r2SCAN+rVV10 with HSE06 band edges run on Sn(101) contact to HfSe2 monolayer (remark: this method failed a lab check: a barrier's change between two contacts, against spectra) finished: electron barrier height = 0.22 eV, hole barrier height = 0.916 eV
r2SCAN+rVV10 with HSE06 band edges run on hexagonal CdS(10-10) with an Ag3PSe4(010) overlayer finished: valence band step from the substrate to the film = 0.53 eV, conduction band step from the substrate to the film = -0.33 eV